Calculated properties

crystal	space group	method	remark	net magnetic moment μ [μ_B/atom]
Zr3Ta2Os2Ir3	Immm	DFT-PBE	-	0.00
cubic V$_4$BeO$_8$	F-43m, cubic	r²SCAN+U	-	0.00
orthorhombic Ta$_2$Cs$_3$Te$_6$	Amm2, orthorhombic	DFT-r2SCAN	-	0.00
orthorhombic ScLiNaF$_5$	Cmc2$_1$, orthorhombic	DFT-r2SCAN	-	0.00
Cs9I4Cl5	I4/mmm	DFT-PBE	-	0.00
cubic perovskite SrCsCl$_3$	-	DFT-r2SCAN	-	0.00
BaBiF6	C2	DFT-r2SCAN	-	0.00
tetragonal Ti$_2$HgOTe$_2$	P4/mmm, tetragonal	DFT-r2SCAN	-	0.00
AcNi4Pb	Cmmm	DFT-r2SCAN	-	0.00
monoclinic InMnNaS$_3$	P2$_1$, monoclinic	DFT-r2SCAN	-	0.00
HoThSe2	R-3m	DFT-r2SCAN	4f moments left out	0.00
trigonal Au$_4$RbTe$_2$	P-3m1, trigonal	r²SCAN+rVV10	-	0.00